First-principles data

[r²SCAN] cubic InNiDy4 (space group F-43m, no. 216): shear modulus = 27 GPa, Young's modulus = 72 GPa
[r²SCAN] cubic SnTi3 (space group Pm-3m, no. 221): shear modulus = 49 GPa, Young's modulus = 128 GPa
[r2SCAN+U] monoclinic NiTeO4 (space group P21/c, no. 14): shear modulus = 93 GPa, Young's modulus = 235 GPa
[r²SCAN] orthorhombic SnGa4O7 (space group Pmn21, no. 31): shear modulus = 26 GPa, Young's modulus = 64 GPa
[r2SCAN+rVV10] triclinic CaNaP3O9 (space group P-1, no. 2): shear modulus = 32 GPa, Young's modulus = 83 GPa
[r2SCAN+rVV10] tetragonal Li2CN2 (space group I4/mmm, no. 139): shear modulus = 14 GPa, Young's modulus = 39 GPa
[r²SCAN] A15 Mo3Si (space group Pm-3n): shear modulus = 141 GPa, Young's modulus = 360 GPa; vs experiment: Young's modulus 295 GPa (A15)
[r²SCAN] monoclinic Y2CaTe2Se2 (space group P2/m, no. 10): shear modulus = 26 GPa, Young's modulus = 65 GPa
[r2SCAN+rVV10] half-Heusler HfIrBi (space group F-43m): shear modulus = 64 GPa, Young's modulus = 169 GPa
[r²SCAN] trigonal GaFe8Ta3 (space group P3m1, no. 156): shear modulus = 92 GPa, Young's modulus = 235 GPa
[r²SCAN] KSr4(BO3)3 (space group Ama2): shear modulus = 44 GPa, Young's modulus = 113 GPa
[r2SCAN+rVV10] orthorhombic ScSbS3 (space group Pnma, no. 62): shear modulus = 24 GPa, Young's modulus = 59 GPa